Calculated properties

formula & space group & case & theory & remark & result \\
\hline
SrAcZn$_{2}$ & Fm$\bar{3}$m & - & DFT-r2SCAN & - & ⟨V$_{Bader}$⟩(Sr) 21.0 Å³; ⟨V$_{Bader}$⟩(Ac) 31.5 Å³; ⟨V$_{Bader}$⟩(Zn) 32.6 Å³ \\
mullite-type Bi$_{2}$Ga$_{2}$Al$_{2}$O$_{9}$ & - & - & DFT-r2SCAN & - & m$_{e}$* 0.62 mₑ \\
V$_{3}$MoS$_{8}$ & Cm & - & r2SCAN+rVV10 & - & magnetization M 0.2 μ_B/atom \\
Zr$_{2}$MnPt & P4/mmm & - & DFT-r2SCAN & - & unscreened Drude plasma energy 4.06 eV; lowest bare plasma energy over all polarisations 1.90 eV; lowest-energy plasmon 15.19 eV; plasmonic FOM (−Re ε/Im ε) at 633 nm 0.46; fraction of incident sunlight absorbed by an opaque specimen 39 %; visible transmittance T$_{vis}$ at a film thickness of 10 nm 32 % \\
Zr6AlSn & P4/mmm & 119Sn Mössbauer spectrum & DFT-r2SCAN & - & Sn isomer shift relative to CaSnO$_{3}$ or SnO$_{2}$ 1.49 mm/s; quadrupole splitting ΔE$_{Q}$ of Sn 0.10 mm/s; main component V$_{zz}$ of the EFG tensor at Sn -1.21 ×10²¹ V/m²; η of the EFG at Sn 0.00 \\
CrPd3H & Pm-3m & - & DFT-r2SCAN & - & unscreened Drude plasma energy 4.25 eV; lowest-energy plasmon 20.41 eV; plasmonic FOM (−Re ε/Im ε) at 633 nm 0.34; fraction of incident sunlight absorbed by an opaque specimen 38 %; visible transmittance T$_{vis}$ at a film thickness of 10 nm 38 %; average interband contribution to Im(ε) in the 800–2500 nm range 38 \\
LaSbSe & Imm2 & - & DFT-HSE06 & - & calculated energy gap 0.0 eV \\
C7H8N2O3S & P-1 & - & r2SCAN+rVV10 & - & hole effective mass m$_{h}$* at 3° from the (100) normal 4.3 mₑ; hole effective mass at 3° from the c axis 21 mₑ \\
HfZrPdAg & P4mm & - & DFT-r2SCAN & - & unscreened Drude plasma energy 4.21 eV; lowest bare plasma energy over all polarisations 4.13 eV; lowest-energy plasmon 12.36 eV; plasmonic FOM (−Re ε/Im ε) at 633 nm 0.04; fraction of incident sunlight absorbed by an opaque specimen 43 %; visible transmittance T$_{vis}$ at a film thickness of 10 nm 25 % \\
Cr(C$_{3}$H$_{6}$O)$_{2}$(SCN)$_{2}$ & P$\bar{1}$ & - & r2SCAN+rVV10 & - & 2p orbital population per C atom (occupied states) 2.6; mean energy of the filled carbon 2p states measured from the valence band edge -6.97 eV; 2p orbital population per O atom (occupied states) 4.6; mean energy of the filled oxygen 2p states measured from the valence band edge -6.66 eV; 3p orbital population per S atom (occupied states) 4.3; mean energy of the filled sulfur 3p states measured from the valence band edge -3.87 eV \\
FrCaPS$_{4}$ & P2$_{1}$/m & - & r2SCAN + SOC & - & spin-orbit-induced spin splitting in the valence band 0.00 meV; valence-band spin-splitting coefficient α 0.00 eV Å; conduction-band spin splitting Δ$_{c}$ 0.00 meV; coefficient α of the linear-in-k spin splitting in the conduction band 0.00 eV Å \\
RbBa2BiO & P4/mmm & - & r2SCAN+rVV10 & - & main component V$_{zz}$ of the EFG tensor at Rb -10.1 ×10²¹ V/m²; η of the EFG at Rb 0.00; Rb quadrupolar coupling magnitude 32.5 MHz; highest pure quadrupole resonance frequency of rubidium 16.3 MHz; main component V$_{zz}$ of the EFG tensor at Ba -19.0 ×10²¹ V/m²; η of the EFG at Ba 0.24 \\
Rb2Na(CO3)2 & R-3m & - & DFT-r2SCAN & - & Drude plasma energy ħΩ_p 0.75 eV; RMS Fermi velocity 0.65 ×10⁵ m/s; ρ·λ 59.7 ×10⁻¹⁶ Ω m²; minimum unscreened plasma frequency 0.40 eV; ω$_{p}$,max 0.88 eV; figure of merit ρλ along the optimal transport axis 44.3 ×10⁻¹⁶ Ω m² \\
Ho3Ir3Ga8 & Immm & - & DFT-r2SCAN & - & unscreened Drude plasma energy 2.99 eV; lowest bare plasma energy over all polarisations 2.23 eV; lowest-energy plasmon 14.64 eV; fraction of incident sunlight absorbed by an opaque specimen 46 %; visible transmittance T$_{vis}$ at a film thickness of 10 nm 23 %; width of the hyperbolic region 0.00 eV \\
TbCo3B2 & P6/mmm & - & DFT-r2SCAN & 4f moments left out & logarithmic volume derivative of the magnetic moment 3.08; bulk modulus 207 GPa \\
Ti$_{2}$Pd$_{9}$Bi & P4/mmm & - & DFT-r2SCAN & - & L* 84; CIELAB red-green coordinate a* -1; CIELAB b* 2; CIELAB chroma C* 2 \\
LiSrCeS3 & Pnma & - & DFT-r2SCAN & - & ⟨V$_{Bader}$⟩(Li) 3.2 Å³; ⟨V$_{Bader}$⟩(Sr) 18.9 Å³; ⟨V$_{Bader}$⟩(Ce) 20.3 Å³; ⟨V$_{Bader}$⟩(S) 30.9 Å³ \\
La$_{2}$Mg$_{4}$PdCu & Amm2 & - & DFT-r2SCAN & - & density of electronic states at ε$_{F}$ 0.48 per eV per atom \\
Cs$_{2}$CdZnP$_{2}$ & Ibam & - & r2SCAN+rVV10 & - & CB effective mass m$_{n}$* within the layers 0.20 mₑ; density of states effective mass for electrons 0.37 mₑ; effective density of states in the conduction band at 300 K 5.6e+18 cm⁻³; spacing of the two lowest CBs 1.03 eV; effective mass of holes 0.68 mₑ; in-plane hole mass 0.46 mₑ \\
Sc$_{4}$Rh$_{3}$Ga & P4/mmm & - & DFT-r2SCAN & - & 3d orbital population per Sc atom (occupied states) 1.8; normalized first moment of the occupied Sc 3d projected density of states about E$_{F}$ -2.54 eV; 4d orbital population per Rh atom (occupied states) 8.4; normalized first moment of the occupied Rh 4d projected density of states about E$_{F}$ -2.94 eV; 4s orbital population per Ga atom (occupied states) 1.2; normalized first moment of the occupied Ga 4s projected density of states about E$_{F}$ -6.66 eV \\
NbMnRuIr & F$\bar{4}$3m & - & DFT-r2SCAN & - & 5d orbital population per Ir atom (occupied states) 8.0; normalized first moment of the occupied Ir 5d projected density of states about E$_{F}$ -3.68 eV \\
Ni$_{2}$ScAsO$_{6}$ & R3 & - & r2SCAN+U shifted to the HSE06 gap & - & long-wavelength limit of the optical refractive index n$_{∞}$ 2.03; high-frequency dielectric constant ε$_{∞}$ 4.10; optical constant n at 589 nm 2.07; zero-frequency electronic birefringence Δn(0) 0.015; refractive-index anisotropy at 589 nm 0.016; Abbe number (ν$_{d}$) 36 \\
La$_{6}$P$_{2}$N & P2$_{1}$/c & - & r2SCAN+rVV10 & - & 5d orbital population per La atom (occupied states) 2.0; normalized first moment of the occupied La 5d projected density of states about E$_{F}$ -1.72 eV; 4f orbital population per La atom (occupied states) 0.2; normalized first moment of the occupied La 4f projected density of states about E$_{F}$ -1.71 eV; 3p orbital population per P atom (occupied states) 3.7; normalized first moment of the occupied P 3p projected density of states about E$_{F}$ -2.81 eV \\
Ba2NiPdN & P4/mmm & - & DFT-r2SCAN & - & density of electronic states at ε$_{F}$ 0.35 per eV per atom \\
ZnH2Se2O8 & P21/c & - & DFT-r2SCAN & - & energy above the convex hull 15 meV/atom; E$_{coh}$ per atom 3.50 eV atom⁻¹; density 3.70 g/cm3 \\
HfCoAl$_{5}$ & P4/mmm & - & DFT-r2SCAN & - & formation energy per atom -0.4 eV atom⁻¹ \\
Ni$_{6}$Ga$_{2}$H & Fm$\bar{3}$m & - & DFT-r2SCAN & - & magnetization M 0.1 μ_B/atom \\
cristobalite-type PON & I2$_{1}$2$_{1}$2$_{1}$ & - & DFT-HSE06 & - & calculated E$_{g}$^dir 7.24 eV; calculated band gap with SOC 6.74 eV \\
Ba$_{2}$BiAlS$_{5}$ & Pnma & - & r2SCAN+rVV10 & - & first-order pressure coefficient of the electronic gap -14.4 meV/GPa; calculated slope of E$_{g}$ versus the natural logarithm of volume 0.49 eV; calculated direct-gap volume deformation potential a$_{V}$ 0.78 eV; bulk modulus 34.2 GPa \\
Rb$_{2}$Nd$_{2}$PaS$_{6}$ & C2/m & - & r2SCAN+rVV10 & - & hole effective mass along a 16 mₑ; effective hole mass parallel to b 23 mₑ \\
CaTi$_{4}$Te$_{8}$ & R$\bar{3}$m & - & r2SCAN+rVV10 & - & main component V$_{zz}$ of the EFG tensor at Ca -0.51 ×10²¹ V/m²; η of the EFG at Ca 0.00; Ca quadrupolar coupling magnitude 0.501 MHz; highest pure quadrupole resonance frequency of calcium 0.107 MHz \\
Ir$_{2}$VGa & I4/mmm & - & DFT-r2SCAN & - & 4p orbital population per Ga atom (occupied states) 2.5; normalized first moment of the occupied Ga 4p projected density of states about E$_{F}$ -4.61 eV \\